Simulation summary

Compound & Theory & Remark & Result \\
\hline
CaPt gate electrode on a-ZrO$_2$ & r²SCAN & a learned potential made the glass; this method failed a lab check: effective work function on HfO₂ & effective gate work function φ$_m$,eff 3.63 eV \\
Al$_3$Ir gate electrode on a-HfO$_2$ & r²SCAN & a learned potential made the glass; this method failed a lab check: effective work function on HfO₂ & effective gate work function φ$_m$,eff 3.55 eV \\
TiTl gate electrode on a-HfO$_2$ & r²SCAN & a learned potential made the glass; this method failed a lab check: effective work function on HfO₂ & effective gate work function φ$_m$,eff 3.72 eV \\
Bi$_3$Ir gate electrode on a-ZrO$_2$ & r²SCAN & a learned potential made the glass; this method failed a lab check: effective work function on HfO₂ & effective gate work function φ$_m$,eff 4.32 eV \\
PdPt gate electrode on a-ZrO$_2$ & r²SCAN & a learned potential made the glass; this method failed a lab check: effective work function on HfO₂ & effective gate work function φ$_m$,eff 5.00 eV \\
CoRh on amorphous Al2O3 & r²SCAN & a learned potential made the glass; this method failed a lab check: effective work function on HfO₂ & effective gate work function φ$_m$,eff 4.83 eV \\
Cd3Sr on amorphous SiO2 & r²SCAN & a learned potential made the glass & effective gate work function φ$_m$,eff 3.15 eV; metal work function after separation from the dielectric 2.60 eV; unrelaxed W$_{sep}$ 1.36 J/m2 \\
IrTi gate electrode on a-HfO$_2$ & r²SCAN & a learned potential made the glass; this method failed a lab check: effective work function on HfO₂ & effective gate work function φ$_m$,eff 3.88 eV \\
PtSi on amorphous HfO2 & r²SCAN & a learned potential made the glass; this method failed a lab check: effective work function on HfO₂ & effective gate work function φ$_m$,eff 3.99 eV \\
Hf3Pt on amorphous Al2O3 & r²SCAN & a learned potential made the glass; this method failed a lab check: effective work function on HfO₂ & effective gate work function φ$_m$,eff 3.80 eV \\
Ru3La on amorphous Al2O3 & r²SCAN & a learned potential made the glass; this method failed a lab check: effective work function on HfO₂ & effective gate work function φ$_m$,eff 3.53 eV \\
FeRu on amorphous Al2O3 & r²SCAN & a learned potential made the glass; this method failed a lab check: effective work function on HfO₂ & effective gate work function φ$_m$,eff 4.38 eV \\